DFT results

When a Ca substitutional on Hf complexed with a C substitutional on O in monoclinic HfO₂ (space group #14) (charge -1, spin 1/2, on the O site with 3 Hf at a mean 2.08 Å, about C1 symmetry, nucleus: Hf with 7 O at 2.04 to 2.23 Å, 3.11 Å from the atom with the most spin) is calculated with PBEsol on HSE06 geometries (remark: the isotropic part lacks core polarization), the A_iso(¹⁷⁷Hf) is 28.0 MHz and the axial part (A∥ − A_iso)/2 of the ¹⁷⁷Hf hyperfine tensor is 2.01 MHz.